DFT results

[HSE06 on r²SCAN+rVV10 geometries] Sr-substituted polar orthorhombic ZrO₂ with Sr on 3.12% of cation sites and 1.56% of the O sites vacant to compensate it, (111) epitaxial film, -2% biaxial strain, alloy modeled by one Zr₃₁SrO₆₃ SQS, polarization reversal of 32 formula units along the lowest path found without constraints: calculated E_gap (at the transition state) = 5.18 eV
[HSE06 on r²SCAN+rVV10 geometries] Al₀.₆₇Sc₀.₃₃N in the zinc blende structure with calcium occupying 2.08% of the cation sites and oxygen 2.08% of the anion sites, fully relaxed Al₃₁Sc₁₆CaN₄₇O supercell, one special quasi-random structure (remark: this method missed its lab check): calculated E_gap (counting any defect levels) = 3.67 eV
[LDA] Gd-doped rocksalt Ga₀.₇₅Sc₀.₂₅N with 2.08% of the cation sites substituted, fully relaxed Ga₃₅Sc₁₂GdN₄₈ supercell, one special quasi-random structure (remark: the same calculation in HSE06 missed its lab check; 4f levels left out): calculated E_gap (counting any defect levels) = 1.35 eV
[PBEsol] polar orthorhombic (Pca21) HfO2 with Gd on 6.25% of the cation sites, Si on 3.12% of the cation sites and compensating vacancies on 1.56% of the O sites, stress-free, one quasi-random Hf29Gd2SiO63 cell (remark: not checked against measurements; 4f levels left out): calculated E_gap (counting any defect levels) = 3.95 eV